DFT results

Q: What does harmonic transition-state theory on rev-vdW-DF2 give for the reaction CH3CH2CH2CH3* → CH3CH2CH2CH2* + H* on Ru(0001) (remark: this method missed its lab check on barriers)?
A: The decadic logarithm of the forward rate coefficient in s⁻¹ at 200 °C is 7.0, the decadic logarithm of the forward rate coefficient in s⁻¹ at 300 °C is 7.9, the decadic logarithm of the forward rate coefficient in s⁻¹ at 400 °C is 8.6, the log10 of the backward rate constant in site⁻¹ s⁻¹ at 300 °C and unit coverages is 5.6 and the log10 of the probability of reaction per surface impingement from the gas at 300 °C is -3.2.

Q: What does harmonic transition-state theory on optB88-vdW//rev-vdW-DF2 give for the ring opening of adsorbed cyclo[BBB] to adsorbed BBB on Ir(211) (remark: the same calculation in rev-vdW-DF2 missed its lab check on barriers; no saddle, as the path falls straight to the products)?
A: The decadic logarithm of the forward rate coefficient in s⁻¹ at 200 °C is 13.0, the decadic logarithm of the forward rate coefficient in s⁻¹ at 300 °C is 13.1, the decadic logarithm of the forward rate coefficient in s⁻¹ at 400 °C is 13.1 and the 300 °C reverse rate constant, log10(k/s⁻¹) is 6.9.

Q: What does harmonic transition-state theory on rev-vdW-DF2 give for the reaction CH3CHC* → CH2CHC* + H* on Rh(111) (remark: this method missed its lab check on barriers)?
A: The decadic logarithm of the forward rate coefficient in s⁻¹ at 200 °C is 6.3, the decadic logarithm of the forward rate coefficient in s⁻¹ at 300 °C is 7.4, the decadic logarithm of the forward rate coefficient in s⁻¹ at 400 °C is 8.2 and the log10 of the backward rate constant in site⁻¹ s⁻¹ at 300 °C and unit coverages is 7.5.

Task: estimate the harmonic transition-state theory on rev-vdW-DF2 result for the CCC_ads → C2_ads + C$_{ads}$ step on Si-terminated TiSi$_{2}$(111) with the C54 structure (remark: this method missed its lab check on barriers; the surface itself rearranges).
Answer: decadic logarithm of the forward rate coefficient in s⁻¹ at 200 °C 0.5, decadic logarithm of the forward rate coefficient in s⁻¹ at 300 °C 2.8, decadic logarithm of the forward rate coefficient in s⁻¹ at 400 °C 4.4 and log10 of the backward rate constant in site⁻¹ s⁻¹ at 300 °C and unit coverages 3.5

Task: estimate the harmonic transition-state theory on rev-vdW-DF2 result for Al–F bond cleavage in adsorbed Al(CH$_{3}$CH(CH$_{2}$)CH$_{3}$)F to give adsorbed Al(CH$_{3}$CH(CH$_{2}$)CH$_{3}$) and F on Al/Ir-terminated IrAl(110) (remark: this method missed its lab check on barriers).
Answer: decadic logarithm of the forward rate coefficient in s⁻¹ at 200 °C 3.5, decadic logarithm of the forward rate coefficient in s⁻¹ at 300 °C 5.2, decadic logarithm of the forward rate coefficient in s⁻¹ at 400 °C 6.4 and log10 of the backward rate constant in site⁻¹ s⁻¹ at 300 °C and unit coverages 12.0

Task: estimate the harmonic transition-state theory on optB88-vdW//rev-vdW-DF2 result for CH$_{2}$OH* dissociation into CHOH* + H* on ScSi(010) (Sc/Si termination, c < a < b setting) (remark: the same calculation in rev-vdW-DF2 missed its lab check on barriers).
Answer: decadic logarithm of the forward rate coefficient in s⁻¹ at 200 °C -4.3, decadic logarithm of the forward rate coefficient in s⁻¹ at 300 °C -1.4, decadic logarithm of the forward rate coefficient in s⁻¹ at 400 °C 0.7 and log10 of the backward rate constant in site⁻¹ s⁻¹ at 300 °C and unit coverages 4.3

Task: estimate the harmonic transition-state theory on r2SCAN+rVV10//rev-vdW-DF2 result for CHNH* dissociation to HCN* and H* on Mo/Si-terminated t-MoSi$_{2}$(110) (remark: the same calculation in rev-vdW-DF2 missed its lab check on barriers).
Answer: decadic logarithm of the forward rate coefficient in s⁻¹ at 200 °C -0.1, decadic logarithm of the forward rate coefficient in s⁻¹ at 300 °C 2.3, decadic logarithm of the forward rate coefficient in s⁻¹ at 400 °C 4.0 and log10 of the backward rate constant in site⁻¹ s⁻¹ at 300 °C and unit coverages 4.0

Q: What does harmonic transition-state theory on optB88-vdW//rev-vdW-DF2 give for the reaction NiCp(NO)* + H* → Ni(NO)* + CpH* on Ni/Si-terminated NiSi(111) (remark: the same calculation in rev-vdW-DF2 missed its lab check on barriers; the path may rise further; a lower path, on which other bonds change too, may exist; only an estimate, as no saddle converged; further bonds break past the saddle)?
A: The lg(k$_{f}$/s⁻¹) at 200 °C, site-normalised, unit coverages is -4.9, the lg(k$_{f}$/s⁻¹) at 300 °C, site-normalised, unit coverages is -1.7, the lg(k$_{f}$/s⁻¹) at 400 °C, site-normalised, unit coverages is 0.5 and the log10 of the backward rate constant in site⁻¹ s⁻¹ at 300 °C and unit coverages is -0.5.

Q: What does harmonic transition-state theory on r2SCAN+rVV10//rev-vdW-DF2 give for F–P bond cleavage in adsorbed PF, leaving F* and P*, on NiAl(110) with mixed Al/Ni termination (remark: the same calculation in rev-vdW-DF2 missed its lab check on barriers; the saddle is mainly another motion than the bond's breaking)?
A: The decadic logarithm of the forward rate coefficient in s⁻¹ at 200 °C is 6.0, the decadic logarithm of the forward rate coefficient in s⁻¹ at 300 °C is 7.2, the decadic logarithm of the forward rate coefficient in s⁻¹ at 400 °C is 8.1 and the log10 of the backward rate constant in site⁻¹ s⁻¹ at 300 °C and unit coverages is 1.4.

Q: What does harmonic transition-state theory on RPBE//rev-vdW-DF2 give for the reaction CH3NC* → CH2NC* + H* on Si-terminated Mo5Si3(110)?
A: The decadic logarithm of the forward rate coefficient in s⁻¹ at 200 °C is 5.0, the decadic logarithm of the forward rate coefficient in s⁻¹ at 300 °C is 6.3, the decadic logarithm of the forward rate coefficient in s⁻¹ at 400 °C is 7.2 and the log10 of the backward rate constant in site⁻¹ s⁻¹ at 300 °C and unit coverages is 4.5.

Task: estimate the harmonic transition-state theory on optB88-vdW//rev-vdW-DF2 result for the elementary step CH$_{3}$CH(CH$_{3}$)OH* + * → CH$_{3}$CH(CH$_{2}$)OH* + H* on Cu(111) (remark: the same calculation in rev-vdW-DF2 missed its lab check on barriers).
Answer: decadic logarithm of the forward rate coefficient in s⁻¹ at 200 °C -3.1, decadic logarithm of the forward rate coefficient in s⁻¹ at 300 °C -0.5, decadic logarithm of the forward rate coefficient in s⁻¹ at 400 °C 1.4, log10 of the backward rate constant in site⁻¹ s⁻¹ at 300 °C and unit coverages 7.1 and log10 of the probability of reaction per surface impingement from the gas at 300 °C -11.6

Task: estimate the harmonic transition-state theory on RPBE//rev-vdW-DF2 result for the reaction CH3N(CH3)CH2CHN(CH)CH3* → CH3N(CH3)CH2CHN(C)CH3* + H* on Al/Co-terminated CoAl(110).
Answer: decadic logarithm of the forward rate coefficient in s⁻¹ at 200 °C 9.7, decadic logarithm of the forward rate coefficient in s⁻¹ at 300 °C 10.3, decadic logarithm of the forward rate coefficient in s⁻¹ at 400 °C 10.8 and log10 of the backward rate constant in site⁻¹ s⁻¹ at 300 °C and unit coverages 4.6

Task: estimate the harmonic transition-state theory on RPBE//rev-vdW-DF2 result for the reaction MoCp2* + H* → Mo(Cp)* + CpH* on Mo(110) (remark: the saddle is only one stage's, and another may be higher; DFT didn't follow the whole path).
Answer: lg(k$_{f}$/s⁻¹) at 200 °C, site-normalised, unit coverages -4.0, lg(k$_{f}$/s⁻¹) at 300 °C, site-normalised, unit coverages -1.0, lg(k$_{f}$/s⁻¹) at 400 °C, site-normalised, unit coverages 1.0 and log10 of the backward rate constant in site⁻¹ s⁻¹ at 300 °C and unit coverages 6.9

Task: estimate the harmonic transition-state theory on RPBE//rev-vdW-DF2 result for the decomposition of adsorbed SiCl$_{2}$I to adsorbed SiClI and adsorbed Cl on silicon-terminated HfSi(210) (indexed with b < c < a).
Answer: decadic logarithm of the forward rate coefficient in s⁻¹ at 200 °C 11.9, decadic logarithm of the forward rate coefficient in s⁻¹ at 300 °C 12.1, decadic logarithm of the forward rate coefficient in s⁻¹ at 400 °C 12.2 and log10 of the backward rate constant in site⁻¹ s⁻¹ at 300 °C and unit coverages 8.8

Q: What does harmonic transition-state theory on rev-vdW-DF2 give for loss of one O atom from adsorbed CH$_{3}$O to the surface, forming CH$_{3}$* and O*, on Al-terminated Al$_{3}$Ti(110) (remark: this method missed its lab check on barriers)?
A: The decadic logarithm of the forward rate coefficient in s⁻¹ at 200 °C is 4.0, the decadic logarithm of the forward rate coefficient in s⁻¹ at 300 °C is 5.8, the decadic logarithm of the forward rate coefficient in s⁻¹ at 400 °C is 7.0 and the log10 of the backward rate constant in site⁻¹ s⁻¹ at 300 °C and unit coverages is -4.9.

Task: estimate the harmonic transition-state theory on r2SCAN+rVV10//rev-vdW-DF2 result for Al(N(CH$_{3}$)$_{2}$)3* decomposition to Al(N(CH$_{3}$)$_{2}$)2* and N(CH$_{3}$)$_{2}$* on the Al/Sc-terminated (111) surface of Al$_{3}$Sc (remark: the same calculation in rev-vdW-DF2 missed its lab check on barriers).
Answer: decadic logarithm of the forward rate coefficient in s⁻¹ at 200 °C 7.6, decadic logarithm of the forward rate coefficient in s⁻¹ at 300 °C 8.5, decadic logarithm of the forward rate coefficient in s⁻¹ at 400 °C 9.1, log10 of the backward rate constant in site⁻¹ s⁻¹ at 300 °C and unit coverages 7.8 and log10 of the probability of reaction per surface impingement from the gas at 300 °C 0.0